DFT results

* Σ3 (112)[1-10] symmetric tilt grain boundary in bcc Fe: PBEsol (remark: the same calculation in r2SCAN missed its lab check; sensitive to the k-points) grain boundary energy 0.545 J/m²
* gas-phase proton-transfer reaction WO2Cl2 + CH3OH → WO2(CH3O)Cl + HCl: PW6B95-D3(BJ)//ωB97X-D3(BJ) (remark: the same calculation in ωB97M-V missed its lab check on transition metals' reaction enthalpies) reaction enthalpy at 298 K -0.2 kJ/mol
* reaction of NH2OH, via its O atom, with the Ga2O3 cluster model Ga(OH)2(H2O)-OGa(OH)2(H2O) that breaks the Ga–O bond in aqueous solution, 3 extra explicit H2O, [etchant] = 1 M, incoming ligand coordinates to the metal first: r2SCAN-D4/SMD//B3LYP-D4 (remark: this method missed its lab check; the metal has fewer neighbors than in many solids, so may react far more easily than its film; the metal may hold too few waters; ωB97M-V's barriers on metals are below measured ones; forms with a further bridge, which can be much lower, were left out) Gibbs energy barrier at 25 °C (largest rise from the reactants or any minimum reached first) 27.6 kJ/mol, log10 of the Eyring rate per bond in s⁻¹ (25 °C, 1 mol/L of etchant) 8.0
* 5-layer stack of GaS in AbbA CaaC AbbA CaaC AbbA stacking, sites labeled bottom to top, uppercase for anions and lowercase for cations: rev-vdW-DF2 (remark: not checked against measurements) valence band maximum relative to the vacuum above -5.880 eV, conduction band minimum relative to the vacuum above -4.195 eV
* InGaZnO4 with an amorphous structure, In atom (neighbours O at 2.09, 2.10, 2.12, 2.17 and 2.50 Å; nearest metal In at 3.18 Å; 2.4 Å from the defect) at an O vacancy (charge +2; the missing O was bonded to 3 In and 1 Zn; nearest metals In at 2.1 Å, Zn at 2.2 Å, In at 2.4 Å, In at 2.9 Å and Ga at 3.0 Å): HSE06 ΔSCF on r2SCAN geometries (remark: not checked against measurements; a learned potential made the glass; without the cell's charged background, about 0.2 eV higher per unit of positive charge) core-level In 3d binding-energy shift (relative to its element's mean in the defect-free film) 0.54 eV
* intermediate of the gas-phase reaction HfI4 + HOSiH2OSiH2OH → Hf(OSiH2OSiH2OH)I3 + HI, singlet, whose only reacting bonds are the old Hf-I and the old H-O and the new Hf-O and the new H-O; path: proton relay through the neighboring OH; second reactant: a molecular model of a pair of neighbouring silanols; surface modeled: silica: r2SCAN-D4//ωB97X-D3(BJ) (remark: not checked against measurements) enthalpy at 298 K relative to the separated reactants -53.9 kJ/mol
* clean Ru(0001), reaction Ru(cymene)(chd) → C16H21Ru* + H* (by C-H scission; Ru(cymene)(chd) = (1,3-cyclohexadiene)(p-cymene)ruthenium), supercell area of 1.01 nm²: RPBE//r2SCAN+rVV10 (remark: not checked against measurements) reaction energy (from the separated reactants to the adsorbed products) 0.65 eV
* amorphous La2O3 on an amorphous HfO2 substrate, O atom (bonded to 2 Hf at 2.08 Å and 1 La at 2.57 Å; 0.3 Å into the amorphous La2O3 from the interface) in a stack: HSE06 ΔSCF (remark: atoms' shifts narrowly missed their lab check; one small model of the interface) core-level O 1s binding-energy shift (relative to the mean line inside the amorphous La2O3) 1.01 eV
* V_O near the a-ZrO2/a-Al2O3 interface, within a-Al2O3, 3.1 Å beyond interface 2, first shell of 3 Al: r2SCAN (remark: one site in one model; the defect moves or rebonds away from this site; not converged with the cell's size; a lower structure may be missing; the same calculation in HSE06 missed its lab check) transition level above valence band of amorphous ZrO2 (+2/0) 3.54 eV
* 5-layer stack of WSe2 in AbA BcB CbC BcB AbA stacking, sites labeled bottom to top, uppercase for anions and lowercase for cations: HSE06 on r2SCAN+rVV10 geometries (remark: not checked against measurements) valence band maximum relative to the vacuum above (at Γ) -5.203 eV, share of the valence band maximum on layer 1 from the bottom 5 %, share of the valence band maximum on layer 2 from the bottom 26 %, share of the valence band maximum on layer 3 from the bottom 39 %, share of the valence band maximum on layer 4 from the bottom 26 %, share of the valence band maximum on layer 5 from the bottom 5 %
* (0001)-oriented 4H-SiC with its surface capped by H atoms, neutral As atom on Si's site, simulation cell of area 0.98 nm²: RPBE//r2SCAN+rVV10 (remark: r2SCAN+rVV10 missed its lab check; a state is metallic, and so sensitive to the k-mesh) segregation energy from the fifth atomic layer to the top atomic layer (negative if favourable) -0.24 eV, segregation energy from the fifth atomic layer to the third atomic layer (negative if favourable) -0.02 eV, segregation energy from the fifth atomic layer to the top atomic layer, with that site's H gone to the gas as ½ H2 (negative if favourable) -2.29 eV
* Cu2O(111) at zero adsorbate coverage, ligand transfer O* + SOCl2 → O-SOCl* + Cl*, which hands Cl to a top Cu atom (originally bonded to 1 O), cell area 1.24 nm²: RPBE//r2SCAN+rVV10 (remark: not checked against measurements; a higher saddle may lie on the way; a lower path may exist; its electronic state is in doubt; the path was followed in a higher electronic state; the saddle covers only a later part of the step; the saddle may be that of another motion) activation barrier (from the start of the path) 0.54 eV
* fcc Al(111) under a graphene monolayer, cell cross-section parallel to the surface: 111 Å²: PBEsol + Boltzmann transport (remark: the same calculation in r2SCAN missed its lab check) diffuseness 1 - p of electron scattering (share of drift momentum lost, 0 if specular) 0.490, added resistivity times thickness per surface of a thick film 4.37 μΩ cm nm
* ScAl3 [Pm-3m], B_Al defect: r2SCAN relaxation volume (216-site supercell) -8.6 Å³, distance from the defect atom to the nearest Al atom 2.46 Å, displacement of the B defect atom from the center of its site 0.57 Å, Bader charge of the B defect atom -2.01 e
* 3C-SiC [F-43m], (O_C–V_Si) defect complex, 3C polytype, charge +1, spin 3/2, about C3v symmetry, nucleus: Si with 4 C at 1.84 to 1.89 Å, 1.84 Å from the atom with the most spin, mean of 6 alike: HSE06 (remark: a state with opposed spins is lower; not HSE06's ground state) net spin on the atom (in its Voronoi cell) 0.011 electrons, net s spin on the atom (in its PAW sphere) -0.004 electrons, net p spin on the atom (in its PAW sphere) -0.009 electrons, net d spin on the atom (in its PAW sphere) 0.012 electrons
* amorphous HfO2 with 6.7 OH per nm², reaction [C5H7O2]* + Hf(OtBu)4 → OtBu* + [C5H7O2]Hf(OtBu)3* (Hf(OtBu)4 = tetrakis(tert-butoxo)hafnium) at a full inhibitor layer of acetylacetone (enol) (bound by Hacac + OH* → C5H7O2* + H2O; 3.3 per nm²), 1.19 nm² cell: optB88-vdW//r2SCAN+rVV10 (remark: not checked against measurements; a product has no bond to the surface, and might desorb; one patch of a glass that a learned potential made) reaction energy (from the separated reactants to the adsorbed products) -1.20 eV
* gaseous Co(CO)(NO)(N2), name: carbonyl(dinitrogen)(nitrosyl)cobalt: ωB97M-V//ωB97X-D3(BJ) (remark: spin-contaminated; not a one-electron transition, so may not be a spectrum's first strong band) vertical ionization energy 7.46 eV
* YF3(s) [Pnma], etch reaction YF3(s) + HCl(g) → YF2Cl(g) + HF(g): ωB97M-V//r2SCAN+rVV10 (remark: only r2SCAN+rVV10 has a lab check's verdict) overall reaction energy per atom removed 4.81 eV
* amorphous SiO2 of ordinary density, built by bond switching, reaction Si-O + H2O → Si-OH + H-O of one molecule with one Si-O bond, at one 1.62 Å bond picked for a low transition state, with the attacked Si bonded to 4 O, and the leaving O to 2 Si at an angle of 122° to the bond, with the molecule beside it, before it reacts: r2SCAN+rVV10 (remark: the glass is a bond-switching model) distance from the attacked Si to the leaving O 1.65 Å, distance from the attacked Si to the molecule's O 2.03 Å, distance from the molecule's O to the transferred H 0.98 Å, distance from the leaving O to the transferred H 2.13 Å
* Si(100)-(2×1) with one OH and one H on each dimer (OH all on the same side of the row) and adsorbed HfBr4, molecularly adsorbed at 0.85 per nm²: rev-vdW-DF2//r2SCAN+rVV10 (remark: not checked against measurements) adsorption energy (negative if bound) -1.02 eV
* gas-phase reaction InH2(OMe) → InH + MeOH: PBE0-D3(BJ) (remark: not checked against measurements) reaction enthalpy at 298 K 37.2 kJ/mol, reaction entropy at 298 K and 1 bar 129 J/(mol K)
* Pd solute at the Σ13 (320)/[001] symmetrical tilt grain boundary of fcc Cu, area per solute atom of 0.69 nm²: RPBE (remark: only its sign in r2SCAN was checked against measurements) Rice-Wang change in the work of separation per solute atom (negative if embrittling) (solute left where the cleavage finds it) 0.26 eV
* Si2N2O [Cmc21], vacancy of O next to a vacancy of Si, charge 0, spin 1, about C1 symmetry, nucleus: Si with 1 O at 1.62 Å and 3 N at 1.70 to 1.74 Å, 3.4 Å from the atom with the most spin: HSE06 (remark: the ground state is unsure) net spin on the atom (in its Voronoi cell) 0.004 electrons, net s spin on the atom (in its PAW sphere) -0.004 electrons, net p spin on the atom (in its PAW sphere) -0.005 electrons, net d spin on the atom (in its PAW sphere) 0.007 electrons
* gas-phase reaction BH3 + HF → BH2F + H2: ωB97M(2)//PBE0-D3(BJ) reaction enthalpy at 298 K -135.4 kJ/mol